Simulation summary

We ran harmonic transition-state theory on rev-vdW-DF2 on the surface reaction H2(ad) → 2 H(ad) on Mo(110) with coadsorbed cyclopentadienyl at 2.3 nm⁻² (1.75 nm² surface supercell) (remark: this method missed its lab check on clean surfaces' barriers) and found that its log₁₀(k_−1/s⁻¹), reverse step, per site with θ = 1 for each reacting adsorbate, T = 300 °C is 5.1 and its base-10 logarithm of the reaction probability per incident gas molecule at 300 °C, if not blocked by the layer is 0.0.